Formula, Space group, Case, Functional, Volume [Å³ per atom]
ordered In0.5Al0.5Sb, P-4m2, +0.8% [001] uniaxial strain, PBEsol, 31.6
Mo2IrCo, P3m1, -, PET-OMat-S (machine-learned potential), 14.3